Computed values

Calculations on a 2D form of ZrTiSn2Se8 (space group P2/m, No. 10) (2 layers) with DFT-PBE yield a work function Φ of 5.65 eV.